r2SCAN gives F-43m GaSb containing 2.7×10²⁰ cm⁻³ of Se_Sb defects (1.56% of Sb sites) (periodic doping, neutral charge state, lattice vectors held at pristine r2SCAN+rVV10 values, SOC off) (remark: the same calculation in HSE06 missed its lab check; the sampled k-points may miss some valleys) an absorption-edge blueshift for the pristine host with as many added electrons and a uniform compensating background of 0.454 eV, an optical mass of the pristine host at the same free-electron density with compensating jellium of 0.152 m₀ and a bare plasma frequency ωp of the dopant-free host with equally many electrons in jellium of 1.58 eV.